Calculated properties

crystal; symmetry; system; method; remark; result
Nb₂CS MAX phase; -; Sn as a dilute alloying solute; DFT-r2SCAN; it replaces S; "heat of solution at saturation 1.47 eV; change of volume 7.9 Å³ per solute atom"
cubic SrRh₂ intermetallic; #227; (100) slab, half a layer of Sr termination above 2 Rh; DFT-r2SCAN; -; work function 2.92 eV
HgBeS2; I-42d; Tm on Hg's site; DFT-HSE06; "further charges may be stable; 4f levels left out"; "transition level above valence band (+1/0) 2.48 eV; transition level below conduction band (+1/0) 0.02 eV"
cubic ZrNi₄In intermetallic; #216; (111) slab, In termination above Ni and, on the other side, 3 Ni termination above Zr; DFT-r2SCAN; -; "mean surface energy 1.83 J/m²; mean tensile surface stress averaged over directions 2.1 N/m"
CsYCdSe3; Cmcm; Y vacancy; DFT-HSE06; further charges may be stable; "transition level above valence band (+1/-1) 0.94 eV; transition level below conduction band (+1/-1) 2.20 eV; transition level above valence band (-1/-3) 1.47 eV; transition level below conduction band (-1/-3) 1.67 eV"
Cu2CdSiTe2S2; C2; (110) surface, ending in half a plane of Cd over Te and, on the other side, ending in half a plane of Cd over S; DFT-r2SCAN; -; "mean surface energy 0.42 J/m²; empty surface states below conduction bottom 0.21 eV; mean tensile surface stress averaged over directions 0.1 N/m"
rhombohedral Rb₂Cd(SeO₃)₂; #166; Cdᵢ; r2SCAN with HSE06 band edges; further charges may be stable; "zero phonon line (electron capture at charge +1) 3.16 eV; relaxation energy (electron capture at charge +1) 2.19 eV; emission peak if radiative (electron capture at charge +1) 0.96 eV; emission width at 300 K (electron capture at charge +1) 0.82 eV"
MgSb2O4; P42/mbc; Mg on Sb's site, in the growth that favours it most; r2SCAN with HSE06 band edges; further charges may be stable; formation energy with Fermi level in mid gap 1.93 eV
tetragonal ordered GaSb₀.₅As₀.₅; #122; (101) slab, half a layer of Ga termination above Sb; r2SCAN+rVV10; -; "filled surface states above valence top 0.29 eV; tensile surface stress averaged over directions 0.6 N/m"
monoclinic gallia; -; (N_O–S_O) defect complex; DFT-HSE06; -; "metastable transition level above valence band (+1/0) 3.41 eV; metastable transition level below conduction band (+1/0) 0.77 eV; metastable transition level above valence band (0/-1) 2.47 eV; metastable transition level below conduction band (0/-1) 1.71 eV"
orthorhombic LiZn(CO₃)(OH); #31; Er_Li, in the growth regime where the defect forms most readily; r2SCAN with HSE06 band edges; further charges may be stable; formation energy with Fermi level in mid gap 3.08 eV
monoclinic Cu₂HgSiTe₃S; #8; P_Si, in the growth regime where the defect forms most readily; r2SCAN+rVV10 with HSE06 band edges; -; "formation energy with Fermi level at valence band top (charge +1) 1.02 eV; formation energy with Fermi level at valence band top (charge 0) 1.72 eV; formation energy with Fermi level at valence band top (charge -1) 2.53 eV; formation energy with Fermi level at valence band top (charge -2) 4.03 eV"